r2SCAN-D4//ωB97X-D3(BJ) run on gaseous NiI2, name: nickel diiodide (remark: not checked against measurements; not a one-electron transition, so may not be a spectrum's first strong band; probably a little low, as the bonds to iodine come out too short) finished: vertical electron affinity = 2.84 eV, VDE (anion) = 2.92 eV
B2GP-PLYP-D3(BJ)//ωB97X-D3(BJ) run on gaseous Ir(NO), name: nitrosyliridium (remark: not checked against measurements) finished: vertical electron affinity = 1.24 eV, adiabatic electron affinity (EA_a) = 1.26 eV, VDE (anion) = 1.48 eV